We ran r²SCAN+rVV10 on one Ta atom on unsupported 1H-MoS₂ monolayer at 4% biaxial tensile strain with a closest pair of S vacancies split between the two faces (transition state for permeation through the layer) and found that its magnitude of z relative to the sheet midplane is 0.53 Å, its net atomic charge of Ta from Bader analysis is 0.84 e, its Hirshfeld spin moment of Ta is 0.33 μB, its net spin moment is 1 μB, its shortest Ta-Mo distance is 2.49 Å and its shortest Ta-S distance is 2.62 Å.
We ran r²SCAN+rVV10 on single Hf atom on freestanding 1T-HfS₂ monolayer with two S vacancies at nearest sites on opposite faces (transition state for permeation through the layer) and found that its magnitude of z relative to the sheet midplane is 1.20 Å, its net atomic charge of Hf from Bader analysis is 1.33 e, its shortest Hf-S distance is 2.40 Å, its nearest-neighbor Hf-Hf distance is 2.99 Å and its sheet deformation energy is 3.14 eV.
When Pb on free-standing graphene with an O_4 divacancy (O substituting rim carbons) (at its landing site) is calculated with r²SCAN+rVV10 (remark: this method missed its lab check), the magnitude of z relative to the sheet midplane is 1.39 Å.
When lone Sr adatom on a suspended 1H-MoS₂ sheet, one layer thick, with a 21.8° tilt boundary of pentagons and heptagons with Mo-Mo bonds (transition state for permeation through the layer) is calculated with r²SCAN+rVV10, the magnitude of z relative to the sheet midplane is 0.02 Å, the net atomic charge of Sr from Bader analysis is 0.98 e, the shortest Sr-Mo distance is 2.46 Å, the shortest Sr-S distance is 2.70 Å and the sheet deformation energy is 3.25 eV.
We ran r²SCAN+rVV10 on Mn on free-standing pristine 1L 1H-WSe₂ under +4% biaxial strain (tensile) (at the site of strongest binding) and found that its magnitude of z relative to the sheet midplane is 0.01 Å, its net atomic charge of Mn from Bader analysis is 0.60 e, its Hirshfeld spin moment of Mn is 2.57 μB, its net spin moment is 3 μB, its shortest Mn-W distance is 2.36 Å and its shortest Mn-Se distance is 2.55 Å.
When Fe adatom on free-standing 1L 1H-MoSe₂ with a MoSe6 nanopore (one Mo and all six Se bonded to it absent) (transition state for permeation through the layer) is calculated with r²SCAN+rVV10, the magnitude of z relative to the sheet midplane is 0.08 Å, the net atomic charge of Fe from Bader analysis is 0.43 e, the Hirshfeld spin moment of Fe is 3.37 μB, the net spin moment is 4 μB, the shortest Fe-Se distance is 2.43 Å and the shortest Fe-Mo distance is 2.76 Å.
We ran r²SCAN+rVV10 on one Br atom on freestanding graphene with an SW defect (at the penetration transition state) (remark: bonds of the sheet break open) and found that its separation from the middle plane of the host sheet is 0.28 Å, its net atomic charge of Br from Bader analysis is 0.43 e, its magnetic moment on Br within the projector augmented-wave sphere is 0.00 μB, its nearest-neighbor distance from guest Br to sheet C is 1.83 Å, its max. atomic displacement (sheet) is 2.87 Å and its deformation energy E_def of the sheet is 8.71 eV.
When single Ca atom on freestanding monolayer 1H-MoSe₂ with a V_Mo defect (transition state for permeation through the layer) is calculated with r²SCAN+rVV10, the magnitude of z relative to the sheet midplane is 2.19 Å, the net atomic charge of Ca from Bader analysis is 1.46 e, the Hirshfeld spin moment of Ca is 0.01 μB, the net spin moment is 2 μB, the shortest Ca-Se distance is 2.60 Å and the sheet deformation energy is 1.72 eV.
When one Au atom on free-standing pristine monolayer 1T-ZrS2 (at its deepest site) is calculated with r²SCAN+rVV10, the magnitude of z relative to the sheet midplane is 2.00 Å, the net atomic charge of Au from Bader analysis is 0.08 e, the shortest Au-S distance is 2.39 Å and the shortest Au-Zr distance is 2.98 Å.